DFT results

We ran r2SCAN with HSE06 band edges + a polaron self-interaction correction on Li on the Zn site in indium gallium zinc oxide (ZnInGaO₄) in R3m (remark: such peaks were too low in GaN; this method missed its lab check on levels) and found that its emission peak if radiative (electron capture at charge 0) is 1.36 eV.
We ran r²SCAN on the fcc Rh(111) / 7 atomic planes of N-terminated WC-type TaN(0001) / fcc Rh(111) junction (layers named in order from the bottom, domain matching 16:13:16 in surface cells, strain within 1%, close-packed rows offset in azimuth by 14° then 14° relative to the preceding layer, one lead twinned relative to the other) (remark: this method missed its lab check; an idealized interface; it has moments that may be an artifact) and found that its work of adhesion (between the TaN and the upper Rh) is 2.54 J/m².